Calculations on InGaAl2O6 in Cm, no. 8 (biaxially strained by +1.5% in the (010) plane) with PBEsol yield a volume of 11 Å³/atom.
Calculations on FeSi-type OsSi (biaxially strained by +1% in the (111) plane) with GW (G₀W₀@PBE) yield a computed smallest direct gap of 0.894 eV. When unstrained OsSi (P213) is measured, the band gap is 0.34 eV (direct).
Calculations on W8CoNiSi2 in P422, no. 89 with LDA (remark: doubtful: it includes the strain energy of another functional's geometry) yield a formation energy of -0.1 eV/atom.
With PET-OMAD-S (machine-learned potential), we obtain for ScSbSe3 in Immm, no. 71 (at 4 GPa) a volume of 22 Å³/atom.
With PBE, we obtain for ZrTiGe2 in P-6m2, no. 187 (initialized in the P3m1 phase) a formation energy of -0.6 eV/atom.
With MACE-MPA-0 (machine-learned potential), we obtain for Bi2RuTiO6 in R-3, no. 148 a volume of 13 Å³/atom.
Calculations on Ba2ZrTiO6 in P4/mmm, no. 123 (biaxially strained by +1.5% in the (001) plane) with PET-OMAD-S+D3(BJ) (machine-learned potential) yield an energy relative to the unstrained cell of 6.519 meV/atom and a mean in-plane stress, positive in tension of 5.052 GPa.
Calculations on ZrTa3Si4 in Pmm2, no. 25 (at 8 GPa) with LDA yield a longest distance from Si to its first shell of neighbours of 2.929 Å and a change in volume of -5.496 %.
Calculations on Sb2AlP3 in Cm with PET-OMat-S (machine-learned potential) yield a highest zone-centre vibration of the computed cell of 294.8 cm⁻¹.
Calculations on Ta5Fe4Sn4 in I4/m with PBE yield a magnetic moment of 0.7 μB/atom.
With PBE+D4, we obtain for InGaN2 in P-4m2, no. 115 (biaxially strained by -0.5% in the (001) plane) a volume of 13 Å³/atom.
Calculations on Ga4As3Sb in R3m, no. 160 (biaxially strained by -1.6% in the (0001) plane) with PBEsol yield a computed band gap of 0.0 eV. Measurements on GaAs0.75Sb0.25 (alloy, F-43m) find a band gap of 1.08 eV (film, 300 K, photoemission).